First-principles data

Crystal  Symmetry  Theory  Result
intermetallic LaZr2Cu  P4mm  DFT (r2SCAN)  C11 124 GPa; C12 29.9 GPa; C13 55.7 GPa; C33 102 GPa; C44 34.1 GPa; C66 34.8 GPa
AgPuF6 (silver plutonium fluoride)  P-31c  hybrid DFT (HSE06)  theoretical smallest direct gap 1.68 eV
BaAg5Ga2  Immm  DFT (r2SCAN)  Ag–Ga nearest-neighbor distance 2.61 Å; Ba–Ga nearest-neighbor distance 3.41 Å
TaPd2Se3 (tantalum palladium selenide)  P2_1/m  r²SCAN+rVV10  mean ε2 over 800–2500 nm (interband only, no Drude term) 12
Zr5Ga2Si (zirconium gallium silicide)  I4/mcm  DFT (r2SCAN)  theoretical E_gap 0.00 eV
Rb2CuCl5 (rubidium copper chloride)  I4mm  r²SCAN+rVV10  V/N 28.1 Å^3/atom
Sr2AmSbO6  P2_1/c  DFT (r2SCAN)  Sb–O nearest-neighbor distance 2.00 Å; Am–O nearest-neighbor distance 2.31 Å; Sr–O nearest-neighbor distance 2.53 Å
intermetallic YCu2Ga  P6_3/mmc  DFT (r2SCAN)  small-sphere absorption in water over the 400–700 nm range 20 μm²/μm³; small-sphere absorption in water over the 700–1350 nm range 9.9 μm²/μm³